{"formula": "non-crystalline In–Ga–Zn oxide with [In]:[Ga]:[Zn] = 3:1:2", "case": "O atom (bonded to 1 In and 2 Ga; 2.70 Å from the defect) at an O vacancy (charge 0; the missing O was bonded to 4 In; nearest metals In at 2.0 Å, In at 2.1 Å, In at 2.2 Å, In at 2.6 Å and Ga at 3.5 Å)", "xc": "LAK on r2SCAN geometries", "remark": "such values missed their lab check; a learned potential made the glass; includes a lasting rearrangement of the glass", "¹⁷O quadrupolar coupling constant C_Q [MHz]": 4.98}
{"formula": "monoclinic zirconium dioxide", "sg": "P2_1/c", "case": "indium incorporated on the zirconium sublattice, charge 0, spin 1/2, about C1 symmetry, nucleus: Zr with 7 O at 2.06 to 2.28 Å, 2.13 Å from the atom with the most spin", "xc": "hybrid DFT (HSE06)", "remark": "a lower, rearranged state exists; the isotropic part is numerically unsure by about 3 MHz; the isotropic part lacks core polarization", "isotropic ⁹¹Zr HFCC [MHz]": 10.0}
{"formula": "sapphire (aluminum oxide)", "case": "gallium incorporated on the aluminum sublattice next to silicon incorporated on the aluminum sublattice, charge 0, spin 1/2, about C3 symmetry, nucleus: O with 3 Al at 1.81 to 1.91 Å and 1 Ga at 1.96 Å, 1.96 Å from the atom with the most spin, mean of 3 alike", "xc": "PBEsol on HSE06 geometries", "remark": "this charge is never the stable one", "¹⁷O hyperfine coupling (Axx + Ayy + Azz)/3 [MHz]": -154, "anisotropic ¹⁷O hyperfine coupling constant b (A∥ = a + 2b) [MHz]": -16.0, "¹⁷O NQCC [MHz]": 1.73, "Voronoi atomic spin population ρ [electrons]": 0.108}
{"formula": "α-Ga2O3", "sg": "R-3c", "case": "interstitial Ni, charge +2, 2 unpaired electrons, no free-carrier scattering, 1e20 defects/cm³, averaged over directions", "xc": "HSE06 (partly with r2SCAN force constants) + T-matrix and Boltzmann transport", "remark": "the same calculation in r2SCAN missed its lab check on dopants that give free carriers; the defect's scattering is probably a little low; leaves out scattering by the defect's spin or reorientation", "κ_lat(200 K) [W m⁻¹ K⁻¹]": 18.2, "κ_lat(400 K) [W m⁻¹ K⁻¹]": 9.16, "κ_lat(600 K) [W m⁻¹ K⁻¹]": 6.31}